Calculated properties

Crystal, Space group, System, Theory, Remark, Result
tetragonal Pd₅Sr₂P₂, "P4/mmm, No. 123", "neutral B interstitial defect, 36-atom cell", SG4, -, density of electronic states g(E) within roughly 0.4 eV on either side of the Fermi level 0.336 states/eV per atom
φ-In₂Ag(100) slab, -, 10.2 Å film, GGA-PBEsol, -, WF 3.95 eV
AgInSn, P2/m, "neutral In-on-Sn antisite, 24-atom cell", r2SCAN+rVV10, -, density of electronic states g(E) within roughly 0.4 eV on either side of the Fermi level 0.339 states/eV per atom
Mg4CuGa, C2/c, "(001) surface, 7.2 Å film", r²SCAN, -, mean nearest-neighbour distance 2.641 Å; film thickness t from the outermost nuclear positions 6.368 Å; min. internuclear distance 2.463 Å
tetragonal ordered W₁.₅Mo₀.₅Cr(101) slab, "P4/mmm, No. 123", 11.6 Å film, DFT-LDA, -, WF 4.44 eV
IrCo, I41/amd, -, HSE, -, theoretical bandgap energy 0.00 eV
tetragonal CoCuLaP₂, "I4̄m2, No. 119", -, r²SCAN, doubtful: it relaxed to a cell whose proportions differ from the given one's by over 8%; without LO-TO splitting, highest optical phonon frequency at Γ 334 1/cm
Pd2TeSe6, P-31m, "(11-20) surface, 6.7 Å film", HSE, doubtful: it includes the strain energy of another functional's geometry, specific surface energy -0.06 J m-2
tetragonal Cu₃Ag₅(100) slab, "I4mm, No. 107", 5.9 Å film, GGA-PBEsol, doubtful, density of electronic states g(E) within roughly 0.2 eV on either side of the Fermi level 0.336 states/eV per atom
tetragonal Al₄RhSrSi₂, "P4/mmm, No. 123", "Ag dopant on a Rh site, 12.5% Ag", r²SCAN, -, lattice parameter a 4.225 Å; c 8.288 Å; mean dopant–neighbour distance over the 8 closest atoms 2.619 Å; atomic volume change ΔΩ/Ω_0 0.706 %
monoclinic Ag₄La₅, "C2/m, No. 12", -, r²SCAN, -, ΔE_f -0.19 eV per atom
monoclinic In₂Cu₃Pd₄, "C2/m, No. 12", -, optB88-vdW, -, density of electronic states g(E) within roughly 0.4 eV on either side of the Fermi level 0.357 states/eV per atom
triclinic AgBaF₅(001) slab, "P1̄, No. 2", 7.6 Å film, AM05, -, ionisation energy 8.21 eV
tetragonal In₃Hf₅, "P4/mmm, No. 123", -, MACE-MPA-0 (machine-learned potential), -, "single-crystal elastic constant C44 77.39 GPa; Poisson's ratio (Hill) 0.290; longitudinal sound speed in the polycrystalline material 3.691 km/s; speed of sound (shear waves, polycrystal) 2.009 km/s; Debye temperature from elastic wave velocities 237.4 K"
tetragonal PdLaGeP(100) slab, "P4/nmm, No. 129", 8.3 Å film, GGA-PBEsol, -, WF 3.87 eV
hexagonal Ag₆LaBa₂, "P6/mmm, No. 191", -, HSE, -, theoretical bandgap energy 0.00 eV
monoclinic Sn₂Sr₅, "C2/c, No. 15", -, r²SCAN, -, cell volume per atom 42.4 Å^3/atom
monoclinic SnAuSbTe₃, "P2₁/m, No. 11", -, GGA-PBEsol, -, "lattice parameter a 8.316 Å; length of lattice vector b 4.284 Å; c 9.899 Å; theoretical density 7.850 g cm⁻³; mean nearest-neighbour distance 2.889 Å; ∠(a, c) of the conventional cell 100.3 degrees"
cubic RhFe₂Ti(110) slab, "F4̄3m, No. 216", 4.2 Å film, r²SCAN, doubtful: it includes the strain energy of another functional's geometry, specific surface energy 2.23 J m-2
monoclinic AlIn₂N₃, "Cm, No. 8", "neutral vacant In site (site 3 of 4), 36-atom cell, from the pure elements", GGA-PBEsol, -, formation energy 6.22 eV
magnesium monoxide, -, "Hf dopant on a Mg site, 1 in 27", HSE, doubtful: it includes the strain energy of another functional's geometry, substitutional energy 4.77 eV
Ca2Ga2O5, Ima2, -, r²SCAN, -, cell volume per atom 12.2 Å^3/atom
tetragonal CuAuSrSi₂, "I4̄m2, No. 119", "Ni dopant on a Cu site, 1 in 5", r²SCAN, -, substitutional energy -0.21 eV
trigonal Ni₃Co₃ZrGe₆, "P31m, No. 157", "neutral vacant Ni site, 39-atom cell", GGA-PBEsol, -, density of electronic states g(E) within roughly 0.4 eV on either side of the Fermi level 0.666 states/eV per atom